First-principles data

[LAK ΔSCF on r2SCAN geometries] low-density amorphous InGaZnO₄ (4.75 g/cm³), In atom (with a share of the trapped electrons; neighbours O at 2.04, 2.10 and 2.10 Å; nearest metal Zn at 2.79 Å; 1.73 Å from the defect) at an O vacancy (charge 0; the missing O was bonded to 2 In and 1 Ga; nearest metals In at 1.7 Å, Ga at 1.7 Å, In at 1.8 Å, Zn at 3.4 Å and In at 3.8 Å) (remark: not checked against measurements; a learned potential made the glass): In 3d XPS binding energy shift vs. the mean over In atoms in the defect-free film = -0.18 eV
[LAK ΔSCF on r2SCAN geometries] am-In₂O₃, In atom (with a share of the trapped electrons; neighbours O at 2.10, 2.18, 2.19 and 2.25 Å; nearest metal In at 2.83 Å; 3.87 Å from the defect) at interstitial H (charge -1; as a hydroxyl; nearest metals In at 2.6 Å, In at 2.7 Å, In at 2.8 Å, In at 2.8 Å and In at 3.1 Å) (remark: not checked against measurements; a learned potential made the glass; it may ionize in a larger cell; metals trap two of the electrons, and in HSE06 such forms are almost never as stable as charge +1; includes a lasting rearrangement of the glass; without the cell's charged background, about 0.2 eV higher per unit of positive charge): In 3d XPS binding energy shift vs. the mean over In atoms in the defect-free film = -0.36 eV
[LAK ΔSCF on r2SCAN geometries] amorphous In-Ga oxide (In:Ga = 3:1), In atom (with a share of the trapped electrons; neighbours O at 2.10, 2.13, 2.21 and 2.21 Å; nearest metal In at 3.11 Å; 4.67 Å from the defect) at interstitial H (charge -1; as a hydroxyl; nearest metals In at 2.5 Å, In at 2.5 Å, In at 2.8 Å, In at 3.0 Å and In at 3.1 Å) (remark: not checked against measurements; a learned potential made the glass; it may ionize in a larger cell; metals trap two of the electrons, and in HSE06 such forms are almost never as stable as charge +1; includes a lasting rearrangement of the glass; without the cell's charged background, about 0.2 eV higher per unit of positive charge): In 3d XPS binding energy shift vs. the mean over In atoms in the defect-free film = -0.21 eV
[HSE06 ΔSCF on r2SCAN geometries] amorphous In-Ga-Zn oxide (In:Ga:Zn = 2:1:1), In atom (neighbours O at 2.04, 2.07, 2.07 and 2.12 Å; nearest metal Zn at 3.23 Å; 2.21 Å from the defect) at an O vacancy (charge +2; the missing O was bonded to 3 In and 1 Zn; nearest metals In at 2.2 Å, In at 2.6 Å, Zn at 2.7 Å, In at 2.7 Å and In at 3.3 Å) (remark: not checked against measurements; a learned potential made the glass; includes a lasting rearrangement of the glass; without the cell's charged background, about 0.2 eV higher per unit of positive charge): In 3d XPS binding energy shift vs. the mean over In atoms in the defect-free film = 0.57 eV